the Mg-doped (10-11)[1-210] symmetric tilt grain boundary in hcp Ru (1.52 solute atoms per nm²) was studied in DFT-r2SCAN (remark: this method missed its lab check), where its min. E_seg, E(most stable segregation site) − E(most stable site in bulk Ru) equals -0.31 eV.